Computed values

formula & symmetry & case & theory & remark & result \\
\hline
InHf$_3$N$_4$ & Pm$\bar{3}$m & neutral hafnium monovacancy, calculated in a cell of 64 atoms & r2SCAN meta-GGA & doubtful & density of electronic states g(E) within roughly 0.4 eV on either side of the Fermi level 0.263 states/eV per atom \\
ordered W$_{0.5}$Mo$_{0.5}$S$_2$ & Cm & two-dimensional structure, number of layers: 2 & PBE+D3(BJ) & doubtful & EA 4.0 eV \\